We ran r2SCAN on Al1 Bi2 Ga1 O6 (Cm) and found that its V/N is 12.5 Å3/atom.
When Ag1 Au6 Li1 (Cmmm) is calculated with PET-OMat-S (machine-learned potential), the shear modulus (VRH average) is 23.11 GPa, the E_VRH is 64.76 GPa, the highest zone-center phonon frequency of the computed cell is 261.6 cm-1, the energy relative to the composition-weighted average of Au3Ag and Au3Li in their I4/mmm forms is 1.018 meV atom⁻¹, the Poisson's ratio (Voigt–Reuss–Hill average) is 0.401 and the longitudinal wave speed c_L in a polycrystal is 3.006 km/s.
When Ca1 Fr2 H4 (I4/mmm) is calculated with PBEsol, the Debye temperature (elastic) is 170.9 K.
We ran r2SCAN on Ta2NbTi3C3 (P3m1) and found that its average DOS within approximately ±0.2 eV of the Fermi level is 0.961 states/eV per atom.
We ran PBEsol on Br1 H4 I1 Li2 O2 (Pmm2) (uniaxial strain ∥ [001]: -0.5%) (remark: without LO-TO splitting) and found that its highest phonon wavenumber at q = 0 (without LO–TO splitting) is 3350 cm-1.
We ran SCAN on CaLa2Mg (P4mm) (on the lattice of CaLa2Zn) and found that its average DOS within approximately ±0.2 eV of the Fermi level is 1.083 states/eV per atom and its Fermi-surface average of v_F is 3.096 10⁵ m/s.
When Ga1 O12 Sc6 Y1 (R-3) is calculated with PBEsol, the E_form is -3.40 eV per atom.
When Ba1 C2 Fe2 (I4/mmm) (-1.5% equibiaxial strain in (001)) is calculated with LDA (VWN), the average DOS within approximately ±0.2 eV of the Fermi level is 0.790 states/eV per atom.
We ran LDA on As1 Ba1 Sb1 Sr1 Zn1 (Pm) and found that its V/N is 30.8 Å3/atom.
We ran r2SCAN on MoPd4 (I4/m) (+1% biaxial strain in the (001) plane) and found that its V/N is 14.9 Å3/atom.
When InCdGaF6 (P312) (+3.6% biaxial strain in the (0001) plane) is calculated with GW (G0W0@HSE06), the theoretical minimum direct energy gap is 5.910 eV.
When Al3 As1 In4 Sb6 (R3m) is calculated with PET-OMAD-S (machine-learned potential), the E_form is -0.09 eV per atom.